Simulation summary

Q: What does r2SCAN give for a neutral missing francium atom (VFr) (next to 6 Br) in ordered FrCl0.25Br0.75 in Pm-3m (32-atom cell)?
A: The average outward movement of the atoms coordinating the defect site is 0.139 Å and the largest host-atom relaxation distance is 0.139 Å.

Q: What does r2SCAN give for a neutral aluminum-on-gallium antisite (AlGa) (next to 4 Sb) in ordered Ga0.8Al0.2As0.4Sb0.6 in Cm (30-atom cell)?
A: The average outward movement of the atoms coordinating the defect site is 0.013 Å and the largest host-atom relaxation distance is 0.014 Å.

Task: estimate the r2SCAN result for a neutral Sr-on-La antisite in SrLaCu2As2 in P-3m1 (24-atom cell).
Answer: average outward movement of the atoms coordinating the defect site 0.021 Å and largest host-atom relaxation distance 0.054 Å

Task: estimate the r2SCAN result for a neutral In vacancy (next to 1 N) in In4NP3 in Pmm2 (32-atom cell) (remark: doubtful: the result may have an error that comes from the set-up or the analysis).
Answer: average outward movement of the atoms coordinating the defect site 0.271 Å

Task: estimate the r2SCAN result for a neutral niobium-on-zirconium antisite (NbZr) (site 1 of 3) in Zr3Nb3C2N4 in P4mm (48-atom cell).
Answer: average outward movement of the atoms coordinating the defect site 0.008 Å and largest host-atom relaxation distance 0.048 Å

Task: estimate the r2SCAN result for a neutral strontium-on-actinium antisite (SrAc) in SrAc2S2H4 in I4/mmm (45-atom cell).
Answer: average outward movement of the atoms coordinating the defect site 0.102 Å and largest host-atom relaxation distance 0.106 Å

Q: What does HSE06 give for a neutral germanium-on-silicon antisite (GeSi) in ordered Sn0.25Ge0.25Si0.5O2 in P-4 (24-atom cell)?
A: The average outward movement of the atoms coordinating the defect site is 0.119 Å and the largest host-atom relaxation distance is 0.140 Å.

Task: estimate the HSE06 result for a neutral missing selenium atom (VSe) (site 3 of 3) in MgPb4Se5 in C2/m (30-atom cell).
Answer: average outward movement of the atoms coordinating the defect site 0.008 Å and largest host-atom relaxation distance 0.290 Å